Calculated properties

GGA-PBE run on tetragonal BrO2V in No. 123, at the lattice parameters of TaO2Br finished: net spin moment = 0.0 μB per atom
r²SCAN run on tetragonal BInSb2 in No. 115, under uniaxial strain of +1.5% in the [001] direction finished: length of lattice vector a = 4.076 Å, c = 6.284 Å, theoretical density = 5.870 g/cm3, nearest-neighbor distance averaged over all atoms = 2.490 Å, smallest first-neighbour distance of boron = 2.395 Å, distance from boron to the furthest atom in its first coordination sphere = 2.395 Å